DFT results

Task: estimate the r²SCAN result for triclinic Ti$_3$B$_{27}$O$_9$N$_{25}$ (P1).
Answer: formation energy from the elements -1.71 eV atom⁻¹

Q: What does r²SCAN give for orthorhombic palladium disulfide (Pbca)?
A: The formation energy from the elements is -0.34 eV atom⁻¹.
Measurements on it find a formation enthalpy of -19.4 kcal/mol (298 K).

Q: What does r²SCAN give for YMgNi4 (F-43m)?
A: The formation energy from the elements is -0.34 eV atom⁻¹.

Q: What does r²SCAN give for Ag2Co2Te5Se (Pmmn)?
A: The formation energy from the elements is -0.08 eV atom⁻¹.

Task: estimate the r2SCAN+rVV10 result for tetragonal SrMgSbCl (P4/nmm).
Answer: formation energy from the elements -1.64 eV atom⁻¹

Q: What does r²SCAN give for orthorhombic GeSBrCl (Pna2$_1$)?
A: The formation energy from the elements is -0.71 eV atom⁻¹.

Task: estimate the r²SCAN result for calcite-type magnesium carbonate.
Answer: formation energy from the elements -2.21 eV atom⁻¹
In the lab, it shows a formation enthalpy of -2.2714 eV/atom (298 K).

Q: What does r2SCAN+rVV10 give for monoclinic Cu$_2$SiSe$_3$ (Cc)?
A: The formation energy from the elements is -0.34 eV atom⁻¹.